First-principles data

| Crystal | Symmetry | System | Functional | Remark | Result |
|---|---|---|---|---|---|
| YAlO3 | Imma | -3% [100] uniaxial strain | PET-MAD-S 1.6 (machine-learned potential) | - | total energy per atom referenced to zero strain 10.86 meV per atom; σ (uniaxial, tension positive) -11.69 GPa |
| NaLiCdO2 | P3m1 | - | HSE06 | - | calculated E_gap 2.46 eV |
| PtN2O2 | R-3m | - | HSE06+D3 | - | calculated E_gap 3.36 eV |
| Ba3GeO | Imma | - | r2SCAN+rVV10 | - | E_f -1.56 eV atom⁻¹ |
| hcp Cd | P63/mmc | - | LDA | doubtful: it relaxed to a cell whose proportions differ from the given one's by over 8% | ab-plane ρ × λ 12.03 10⁻¹⁶ Ω m²; c-axis resistivity–mean free path product 9.402 10⁻¹⁶ Ω m² |
| TiVCo2Bi2 | P-4m2 | at the lattice parameters of TiVCo2Sb2 | PBEsol | - | mean density of states in a window of roughly ±0.2 eV centred on E_F 0.742 states/eV per atom; spin polarization near the Fermi level 87.52 %; maximum local spin moment 1.087 Bohr magnetons |
| LaTiNi2 | Amm2 | - | r2SCAN | - | D_calc 6.975 g/cm3; mean nearest-neighbour distance 2.526 Å; a-axis lattice constant 4.223 Å; lattice constant b 3.344 Å; c 10.26 Å; mean Ti-site bond distance (CN = 7) 2.724 Å |
| KNa3Cu2As2 | Pm | - | r2SCAN+D3(BJ) | - | E_f -0.44 eV atom⁻¹ |
| BaPbCl4 | P4/mmm | - | LDA | - | E_f -2.06 eV atom⁻¹ |
| Ga3AlP2Sb2 | P3m1 | on the lattice of Ga3AlP2As2 | PBEsol | - | mean density of states in a window of roughly ±0.2 eV centred on E_F 0.066 states/eV per atom |
| CdHgSTe | Cm | - | Stillinger-Weber (force field) | without LO-TO splitting | highest optical phonon frequency at Γ 344 1/cm |
| PbZnSSe | P3m1 | - | HSE06 | - | calculated E_gap 2.02 eV |
| WTi3C4 | I4/mmm | - | PET-MAD-S 1.6 (machine-learned potential) | - | volume 10.2 Å^3/atom |
| Rb2SeCl4IBr | I4mm | +2.4% (110) biaxial strain | r2SCANh | - | calculated E_g^dir 2.890 eV |
| SrMgSb | I4/mmm | P = 4 GPa | SevenNet-0+D3(BJ) (machine-learned potential) | - | min. optical phonon freq. at Γ (imag. as negative) 46.50 1/cm |
| In2Ga3P3Sb2 | R3m | - | PBEsol | without LO-TO splitting | highest optical phonon frequency at Γ 352 1/cm |